Simulation summary

crystal  space group  case  functional  remark  result
L12 Pt3Ag  -  uniaxial strain ∥ [001]: -0.8%  HSE06 hybrid DFT  -  ⟨vF⟩ 5.518 10⁵ m/s; E_strain 0.319 meV/atom; uniaxial stress (tension positive) -0.775 GPa
SrLaIr  P3m1  -  LDA+SOC  doubtful  ⟨vF⟩ 3.292 10⁵ m/s
MoRu  Pm-3m  -  v2-sregTM  -  ⟨vF⟩ 4.104 10⁵ m/s
LiGa2Ge  P4/mmm  -  WC  doubtful  ⟨vF⟩ 12.98 10⁵ m/s
W2CrFe  Fm-3m  on the lattice of Ta2CrFe  DFT (PBEsol)  doubtful  ⟨vF⟩ 2.797 10⁵ m/s
HfPdGa  P-6m2  -  HSE06 hybrid DFT  doubtful  ⟨vF⟩ 5.241 10⁵ m/s
TiTaIn2  P4/mmm  -  SCAN+rVV10  doubtful  ⟨vF⟩ 3.985 10⁵ m/s
ZrPdGa  P-6m2  -  r2SCAN+SOC  -  ⟨vF⟩ 4.278 10⁵ m/s
NbAg  P4/nmm  -  TM  doubtful  ⟨vF⟩ 4.948 10⁵ m/s
AgPdZn2  P4/mmm  -  DFT (PBEsol)  doubtful  ⟨vF⟩ 9.537 10⁵ m/s
InGaSb2  Pmm2  -  DFT-LDA  doubtful  ⟨vF⟩ 10.32 10⁵ m/s
Zr2AgAl  P4/mmm  uniaxial strain ∥ [110]: +1.5%  HSE06 hybrid DFT  -  ⟨vF⟩ 4.305 10⁵ m/s; E_strain 0.966 meV/atom; uniaxial stress (tension positive) 1.411 GPa
AlLa2Y  I-4m2  -  HISS  -  ⟨vF⟩ 3.255 10⁵ m/s
Ag2CuZn  P4mm  on the lattice of Ir2CuZn  r2SCAN+rVV10  doubtful  ⟨vF⟩ 11.13 10⁵ m/s
VCu  P2_1/m  -  vdW-DF  doubtful  ⟨vF⟩ 2.716 10⁵ m/s
L12 Pd3Cu  -  -  HSE06 hybrid DFT  doubtful  ⟨vF⟩ 4.026 10⁵ m/s
LiYAuGa  F-43m  -  M11-L  doubtful  ⟨vF⟩ 5.581 10⁵ m/s
CaLuGaSi  Amm2  using the CaLaGaSi cell parameters  DFT (PBEsol)  doubtful  ⟨vF⟩ 3.067 10⁵ m/s
L10 NiFe  P4/mmm  uniaxial strain ∥ [100]: -1.5%  DFT (PBEsol)  doubtful  ⟨vF⟩ 4.518 10⁵ m/s
Y2PtNi  P4/mmm  -  r2SCAN+rVV10  doubtful  ⟨vF⟩ 6.412 10⁵ m/s
VWNbRu  F-43m  using the VWMoRu cell parameters  DFT (PBEsol)  doubtful  ⟨vF⟩ 2.903 10⁵ m/s
Ti3In  Pm-3m  -  HISS  doubtful  ⟨vF⟩ 3.530 10⁵ m/s
delafossite PtCoO2  -  -  DFT (PBEsol)  doubtful: two programs disagree under PBEsol  ⟨vF⟩ 6.260 10⁵ m/s
LaBr2 (lanthanum(II) bromide)  R3m  -  vdW-DF3-opt1  -  ⟨vF⟩ 1.121 10⁵ m/s